We ran r2SCAN+D4 on rhombohedral As2Ga4NP (space group R3m) (remark: doubtful: it includes the strain energy of another functional's geometry) and found that its formation energy is -0.3 eV per atom.